Compound, Symmetry, Case, Functional, Lattice constant a [Å], Lattice constant b [Å], Lattice constant c [Å], Mean distance from the doped site to its 12 nearest neighbours [Å], Change in volume per atom [%]
Mg6SnAs, Amm2, "Ag substituting for Mg (next to 10 Mg and 2 Sn), 4.17% Ag", DFT (PBEsol), 5.028, 5.973, 11.59, 3.095, -1.085